Relaxed structures from a DFT study of N on O's site near the interface of SiO2 on the polar faces of GaN

They can include metastable forms and reference structures, such as a clean host or a free molecule. Learned potentials proposed many of the starting structures, and made any amorphous part.

A periodic cell (Ga158H12N151O145Si66, charge +2, net moment 1 μB), relaxed in HSE06:
532
Lattice="11.0371 11.4701 0 -11.9201 11.4701 0 0.483 -0.349 25.1699" pbc="T T T"
N -9.179 8.86 0.45
N -3.028 7.212 0.521
N 2.303 8.86 0.453
N -3.464 18.689 0.524
N -6.889 11.123 0.614
N 4.592 11.129 0.627
N -2.102 4.191 0.723
N 3.223 5.743 0.723
N 0.117 6.487 0.732
N -6.074 8.02 0.701
N 5.41 8.027 0.704
N -2.538 15.665 0.706
N -5.673 16.362 0.749
N 2.78 17.211 0.729
N -0.324 17.961 0.73
N -0.769 9.572 0.834
N 5.801 16.356 0.763
N -1.214 21.046 0.847
N -1.169 1.199 0.931
N 1.005 3.476 0.865
N -3.761 10.359 0.856
N 7.716 10.368 0.878
N -10.034 11.94 0.862
N 1.449 11.939 0.863
N -1.607 12.667 0.914
N -4.723 13.404 0.9
N 6.753 13.405 0.927
N 0.571 14.946 0.862
N -7.813 14.199 0.972
N 3.67 14.198 0.983
Ga -7.409 9.358 1.222
Ga 4.072 9.362 1.226
Ga -3.471 5.44 1.274
Ga 1.879 7.073 1.265
Ga -1.229 7.744 1.253
Ga -4.286 8.555 1.329
Ga 7.196 8.56 1.337
Ga -10.45 10.098 1.323
Ga 1.027 10.099 1.324
Ga -3.907 16.912 1.261
Ga 1.44 18.542 1.268
Ga -1.666 19.216 1.26
Ga 2.761 4.004 1.433
Ga -0.36 4.747 1.372
Ga 4.998 6.214 1.368
Ga -5.164 11.592 1.382
Ga 6.311 11.596 1.409
Ga -8.204 12.361 1.354
Ga 3.274 12.363 1.368
Ga -2.944 13.911 1.432
Ga 2.324 15.473 1.445
Ga -0.795 16.218 1.362
Ga 4.553 17.681 1.379
Ga 0.562 1.711 1.51
Ga -2.504 2.441 1.456
Ga -2.026 10.897 1.492
Ga 9.453 10.902 1.512
Ga 0.121 13.181 1.504
Ga -6.041 14.664 1.516
Ga 5.435 14.665 1.545
N -1.231 7.784 3.245
N -7.388 9.323 3.225
N 4.093 9.329 3.235
N -0.335 4.73 3.335
N -3.422 5.499 3.27
N -6.492 6.26 3.324
N 4.988 6.268 3.313
N 1.898 7.059 3.25
N -4.292 8.541 3.283
N 7.191 8.546 3.297
N -10.457 10.077 3.292
N 1.022 10.079 3.29
N -5.169 11.596 3.345
N -8.244 12.365 3.338
N -0.768 16.199 3.323
N -3.857 16.974 3.256
N 1.46 18.522 3.256
N -1.666 19.254 3.256
N 0.581 1.683 3.436
N 2.765 3.985 3.37
N -2.061 10.852 3.418
N 9.417 10.855 3.441
N 6.311 11.599 3.376
N 3.238 12.368 3.353
N 0.144 13.153 3.428
N -2.967 13.914 3.387
N 8.509 13.912 3.414
N -6.05 14.667 3.432
N 2.33 15.451 3.382
N 5.427 14.664 3.462
Ga 3.215 5.781 3.93
Ga 0.119 6.535 3.891
Ga -2.974 7.267 3.931
Ga -6.066 8.054 3.92
Ga 5.412 8.059 3.919
Ga -9.128 8.82 3.928
Ga 2.348 8.825 3.929
Ga -0.738 9.547 3.94
Ga -2.54 15.714 3.949
Ga -0.316 17.996 3.896
Ga -3.41 18.736 3.931
Ga -1.176 21.019 3.947
Ga -1.19 1.179 4.038
Ga 1 3.481 3.995
Ga -2.108 4.245 3.971
Ga -5.165 5.002 3.988
Ga -3.843 10.32 3.961
Ga 7.637 10.324 3.981
Ga -6.933 11.083 3.951
Ga 4.542 11.088 3.971
Ga -10.008 11.853 3.966
Ga 1.472 11.854 3.971
Ga -1.631 12.645 4.015
Ga -4.727 13.375 3.996
Ga 6.751 13.379 4.03
Ga -7.833 14.155 3.984
Ga 3.644 14.155 4.019
Ga 0.562 14.949 3.997
Ga -5.603 16.472 3.959
Ga 2.776 17.245 3.95
N 1.002 3.464 5.936
N -2.11 4.238 5.932
N 3.232 5.773 5.878
N 0.131 6.534 5.867
N -2.971 7.278 5.897
N -6.05 8.048 5.897
N 5.428 8.059 5.907
N -9.124 8.828 5.896
N 2.357 8.835 5.899
N -0.727 9.56 5.896
N -3.84 10.322 5.919
N -6.928 11.087 5.919
N 4.552 11.095 5.948
N -10.023 11.855 5.932
N 1.466 11.854 5.933
N -4.738 13.385 5.936
N -7.834 14.164 5.937
N 0.567 14.932 5.933
N -2.537 15.711 5.903
N -5.611 16.472 5.909
N 5.864 16.467 5.941
N 2.793 17.23 5.902
N -0.304 17.99 5.874
N -3.406 18.747 5.905
N -1.17 21.034 5.91
N 7.642 10.329 5.957
N -1.625 12.633 5.966
N 9.85 12.635 6.001
N 6.743 13.386 5.98
N 3.647 14.16 5.981
Ga 2.769 4.001 6.518
Ga -0.33 4.749 6.499
Ga 4.988 6.267 6.537
Ga 1.908 7.043 6.487
Ga -1.209 7.796 6.523
Ga 7.194 8.542 6.548
Ga -2.063 10.821 6.529
Ga -5.158 11.598 6.55
Ga -8.255 12.365 6.531
Ga -2.973 13.919 6.519
Ga -6.053 14.685 6.529
Ga -0.764 16.2 6.518
Ga 1.474 18.506 6.497
Ga -1.63 19.259 6.514
Ga 0.6 1.676 6.567
Ga -3.426 5.516 6.584
Ga -4.288 8.548 6.559
Ga -7.359 9.31 6.563
Ga 4.11 9.321 6.572
Ga 1.014 10.083 6.565
Ga 9.426 10.822 6.551
Ga 6.313 11.604 6.574
Ga 3.216 12.363 6.577
Ga 0.158 13.143 6.558
Ga 8.505 13.92 6.568
Ga 5.425 14.686 6.578
Ga 2.316 15.464 6.561
Ga -3.86 16.964 6.556
Ga 4.547 17.742 6.568
Ga 0.582 21.547 6.563
N -0.336 4.743 8.441
N 1.937 7.049 8.421
N -2.988 13.917 8.45
N 1.5 18.51 8.429
N 2.751 4.022 8.458
N -3.445 5.512 8.549
N 5.001 6.265 8.505
N -1.217 7.803 8.48
N -4.278 8.555 8.528
N -7.345 9.312 8.545
N 1.016 10.09 8.548
N -2.043 10.81 8.481
N 9.437 10.807 8.542
N -5.148 11.605 8.509
N -8.257 12.372 8.487
N 0.177 13.133 8.521
N 8.497 13.902 8.523
N -6.065 14.696 8.481
N 5.426 14.679 8.543
N 2.292 15.471 8.511
N -0.767 16.178 8.468
N -3.878 16.955 8.521
N 4.557 17.735 8.536
N -1.625 19.267 8.472
N 0.615 1.676 8.56
N 7.211 8.548 8.55
N 4.131 9.329 8.574
N 6.331 11.6 8.563
N 3.222 12.358 8.552
N 0.577 21.555 8.551
Ga 0.161 6.542 8.985
Ga -1.644 12.636 8.996
Ga -7.854 14.199 9.034
Ga -0.261 17.976 8.988
Ga 1.003 3.524 9.091
Ga -2.094 4.242 9.098
Ga 3.228 5.78 9.145
Ga 5.446 8.011 9.14
Ga 2.324 8.796 9.13
Ga -3.801 10.339 9.149
Ga 7.668 10.337 9.09
Ga -6.917 11.128 9.107
Ga 9.843 12.628 9.058
Ga -4.746 13.413 9.102
Ga 3.62 14.196 9.08
Ga -2.533 15.675 9.105
Ga -3.363 18.712 9.107
Ga 1.906 20.258 9.129
Ga -2.965 7.288 9.188
Ga -6.009 8.02 9.197
Ga -0.739 9.548 9.188
Ga 4.568 11.132 9.175
Ga -9.973 11.848 9.176
Ga 1.462 11.858 9.222
Ga 6.733 13.397 9.183
Ga 0.543 14.921 9.18
Ga -5.646 16.446 9.204
Ga 5.834 16.457 9.241
Ga 2.786 17.241 9.172
Ga -1.159 20.999 9.213
N 0.229 6.556 10.855
N -1.678 12.65 10.872
N -7.923 14.236 10.92
N -0.198 17.973 10.857
N -2.101 4.233 11.024
N 9.863 12.613 10.998
N 3.57 14.217 10.976
N 0.94 3.537 11.1
N 3.252 5.79 11.071
N -9.098 8.806 11.082
N 2.367 8.804 11.085
O 7.742 10.308 11.117
N -3.737 10.37 11.098
N -6.938 11.152 11.092
N -4.789 13.427 11.051
N -2.547 15.663 11.051
N 2.798 17.239 11.096
N -3.353 18.695 11.065
N -2.968 7.278 11.169
N -5.99 8.047 11.22
N 5.477 8.044 11.177
N -0.701 9.496 11.222
N 4.581 11.136 11.232
N 6.718 13.363 11.162
N 0.467 14.889 11.209
N -5.694 16.428 11.226
N -9.964 11.888 11.27
N 1.485 11.862 11.294
N 5.789 16.421 11.261
N -1.137 20.948 11.264
Ga 0.583 1.72 11.39
Ga -7.336 9.342 11.457
Ga 4.11 9.319 11.451
Ga -0.376 4.889 11.581
Ga 7.27 8.473 11.611
Ga -2.992 13.87 11.634
Ga 8.528 13.933 11.627
Ga -0.805 16.3 11.597
Ga 2.753 4.03 11.747
Ga -1.134 7.619 11.659
Ga -1.947 10.913 11.661
Ga -5.111 11.631 11.677
Ga -8.135 12.53 11.733
Ga 3.274 12.511 11.731
Ga -0.014 13.038 11.707
Ga -6.185 14.586 11.694
Ga 5.302 14.596 11.726
Ga -3.883 16.886 11.726
Ga -1.538 19.036 11.662
Ga -3.445 5.462 11.765
Ga 1.899 6.999 11.773
Ga 9.585 10.885 11.788
Ga 2.279 15.479 11.779
Ga 1.468 18.47 11.775
Ga -4.208 8.628 11.877
Ga -10.358 10.03 11.905
Ga 1.063 10.021 11.91
Ga 4.921 6.244 11.95
Ga 6.283 11.689 12.05
Ga 4.476 17.743 11.969
O -0.847 6.064 13.047
O -1.31 17.523 13.047
O -0.962 11.821 13.168
O -7.037 13.545 13.185
O 4.497 13.453 13.241
H 2.699 3.945 13.275
H 1.73 6.886 13.288
H 2.304 15.439 13.304
H 1.21 18.448 13.284
O -2.329 2.33 13.395
O -5.278 11.346 13.419
O -2.979 13.475 13.399
O -3.273 5.294 13.547
O 9.664 11.301 13.547
O -3.773 16.906 13.519
N 7.79 8.576 13.551
O -4.101 8.972 13.663
O 1.31 9.621 13.652
O -10.031 9.846 13.664
O 4.829 6.481 13.765
O 4.308 17.858 13.791
Si -1.872 5.618 14.248
Si -2.104 12.417 14.234
Si -2.354 17.083 14.237
N 7.75 9.458 14.288
Si -4.422 10.392 14.383
Si 6.812 11.059 14.39
Si 9.151 12.616 14.362
O -2.989 11.143 14.72
Si -6.964 13.919 14.794
Si 4.415 13.994 14.809
O -8.325 8.141 14.887
O 3.24 8.194 14.891
O -5.838 15.104 14.875
O 5.576 15.13 14.865
O -1.896 15.722 14.949
O -1.31 4.353 15.047
Si -9.124 9.544 14.954
Si 2.218 9.456 14.95
O -7.97 10.691 14.994
O 3.134 10.818 15.035
Si 3.958 6.747 15.11
O 7.793 12.075 15.123
Si 3.446 18.189 15.12
O -1.917 6.893 15.242
O 2.96 14.511 15.232
O 2.844 5.562 15.292
O 5.665 10.444 15.314
O -8.405 14.457 15.279
O 2.278 17.054 15.312
O -2.295 18.302 15.305
O -0.823 1.746 15.409
O -1.352 13.179 15.443
O 1.006 3.578 15.698
O -5.396 10.279 15.683
O -6.525 12.698 15.736
O 0.447 15.076 15.665
O 4.75 12.769 15.803
Si 2.52 4.095 15.912
Si -1.102 14.708 15.927
Si 1.954 15.593 15.91
Si -0.552 3.265 15.954
O -4.162 5.871 15.993
Si -6.755 11.11 15.987
Si 4.375 11.208 15.984
O -4.495 17.237 16.054
Si -5.15 15.74 16.2
Si 6.31 15.815 16.151
O 1.391 9.348 16.308
O 1.035 21.053 16.294
Si -3.011 6.961 16.42
O -6.745 6.787 16.539
O 4.822 6.825 16.521
Si -3.368 18.336 16.507
O -3.366 8.524 16.671
O 7.456 14.809 16.665
O 8.144 8.419 16.759
O -4.081 14.688 16.778
O -1.485 21.284 16.849
O -1.056 9.856 16.91
O -6.33 15.931 17.29
O 5.153 15.918 17.28
O -1.138 3.321 17.478
O 2.679 4.17 17.489
Si 0.404 9.52 17.55
Si -2.54 9.634 17.525
Si 8.987 9.577 17.539
O -7.214 10.82 17.503
O 4.143 10.782 17.5
O -1.626 14.827 17.468
O 2.139 15.619 17.487
Si 0 21.05 17.508
O 8.029 10.871 17.672
O -3.43 10.967 17.724
Si 5.276 5.957 17.847
O -2.409 6.443 17.829
Si 4.794 17.403 17.851
O -2.758 17.856 17.916
Si -2.683 3.191 18.017
Si -3.13 14.639 18.098
O 0.068 19.623 18.291
O 0.419 8.127 18.383
O 0.906 10.742 18.508
O -10.657 10.791 18.529
O -4.903 6.408 18.677
O 6.624 6.421 18.669
O 8.073 13.249 18.732
Si 2.77 4.879 18.917
O 4.07 5.859 18.911
O -3.324 13.262 18.894
Si 2.271 16.329 18.917
O 3.594 17.269 18.917
Si -3.367 5.947 19.044
O -2.204 9.148 19.034
Si -7.045 11.291 19.043
Si 4.394 11.259 19.044
Si 7.528 11.75 18.959
O -3.144 4.336 19.073
O 9.393 9.194 19.054
O 5.94 11.687 19.116
Si -3.929 11.774 19.054
O -3.598 15.798 19.14
Si -3.784 17.407 19.099
O 1.459 5.777 19.206
O -5.516 11.764 19.212
O 0.989 17.265 19.224
O -7.949 12.615 19.28
O 3.53 12.603 19.291
Si 0.958 7.251 19.635
Si 0.526 18.771 19.596
O 2.928 3.65 19.929
O 2.425 15.092 19.921
O -7.463 10.037 20.005
O 4 10.008 20.009
Si 0.732 11.289 20.036
Si -10.753 11.337 20.062
O 1.805 19.516 20.233
O 1.629 1.405 20.267
O 2.239 8.012 20.254
O 8.134 11.092 20.314
O 1.177 12.83 20.258
Si 2.648 13.544 20.286
Si -8.806 13.563 20.282
O -2.887 6.589 20.436
Si -2.079 10.059 20.373
Si 9.418 10.121 20.391
O -3.349 11.05 20.388
O -0.805 11.047 20.437
O 10.677 11.115 20.529
O -3.336 18.091 20.478
O -0.256 7.049 20.703
O -0.714 18.634 20.651
Si 2.84 9.341 20.947
Si -8.625 9.371 20.934
O 1.656 10.434 21.041
O -9.809 10.466 21.032
Si -1.729 7.316 21.305
Si -2.17 18.851 21.311
O -1.989 8.906 21.483
O -2.481 20.433 21.502
O 3.475 13.647 21.667
O -7.985 13.653 21.668
O -6.577 11.518 22.346
O 4.904 11.522 22.345
O -8.25 8.928 22.457
O 3.229 8.914 22.467
O -1.859 6.723 22.828
Si -7.103 12.953 22.807
Si 4.369 12.955 22.806
O -2.272 18.245 22.834
O -5.761 8.961 23.426
O 5.714 8.975 23.431
O 4.935 4.509 23.496
O 1.124 7.646 23.542
O 4.488 15.975 23.506
O -0.864 16.079 23.548
O 0.687 19.118 23.528
O -1.7 2.233 23.643
O -0.42 4.593 23.567
O 2.337 5.048 23.57
O -5.898 13.725 23.574
O -2.131 13.709 23.627
O 5.575 13.726 23.572
O -3.555 15.892 23.648
O 1.89 16.509 23.578
O -3.119 4.413 23.665
O -4.521 6.564 23.673
O 6.97 6.577 23.669
O 1.115 1.183 23.758
O 4.271 6.93 23.827
O -3.166 8.632 23.841
Si 2.295 8.695 23.794
Ga -5.881 10.703 23.782
O -1.576 10.652 23.843
Ga 5.598 10.716 23.79
O -4.137 11.22 23.829
O 7.342 11.233 23.843
O 0.679 12.649 23.752
O 3.815 18.398 23.825
Si 1.855 20.169 23.784
Ga 0.77 5.892 23.937
O 8.299 8.646 23.865
O -9.823 10.2 23.887
O 1.661 10.199 23.888
O 9.903 10.653 23.865
Ga 0.329 17.37 23.934
Si -2.968 7.046 23.953
O -8.228 12.51 23.959
O 3.254 12.508 23.963
Ga -5.316 15.482 23.959
Ga 6.157 15.478 23.974
Si -3.399 18.533 23.955
Ga -0.627 0.895 24.121
Si -1.689 3.771 24.067
Si 3.783 5.396 24.093
Si -5.754 7.562 24.101
Si 5.735 7.573 24.102
Ga -1.067 12.362 24.106
Si -2.126 15.247 24.05
Si 3.336 16.862 24.101
Si -3.039 10.164 24.257
Si 8.437 10.177 24.278
Si -9.608 11.748 24.271
Si 1.874 11.747 24.274
H 1.492 3.067 25.013
H -0.339 9.345 24.989
H -4.267 13.018 25.046
H 1.068 14.541 25.01
H -0.791 20.824 25.002
H 7.211 13.019 25.073
H -7.25 13.864 25.127
H 4.239 13.862 25.139
